Simulation summary

Formula  Method  Remark  log10 of the forward rate coefficient in s⁻¹ at 200 °C  log10 of the forward rate coefficient in s⁻¹ at 300 °C  log10 of the forward rate coefficient in s⁻¹ at 400 °C  log10 of the reverse rate constant in s⁻¹ at 300 °C, per site at unit coverages
scission of surface-bound CCCHCHCO into surface-bound CHCHCC and CO on Rh(100)  harmonic transition-state theory on r²SCAN+rVV10//rev-vdW-DF2  the same calculation in rev-vdW-DF2 missed its lab check on barriers  7.1  8.4  9.2  2.6
the reaction CH3C(O)CHC(CH2)O* → CH3CCHC(CH2)O* + O* on Al-terminated Ni2Al3(10-11)  harmonic transition-state theory on RPBE//rev-vdW-DF2  -  9.4  10.1  10.7  1.7